DFT results

At the PBE+U level, MnFeO$_{3}$ [R3c] shows a calculated energy band gap of 0.00 eV. At the PBE level, LaSiGeTaO$_{8}$ [I$\bar{4}$m2] ((100)-plane biaxial strain: +0.75%) shows a V/N of 12.8 Å3/atom. According to HSE06@PBE, a sheet of ordered Cd$_{0.75}$Zn$_{0.25}$F$_{2}$ has an electron affinity of 4.20 eV. At the LDA level, NbMoSn2S8 [Pmm2] shows a N(E) within ~0.4 eV of E$_{F}$ of 0.446 states/eV per atom.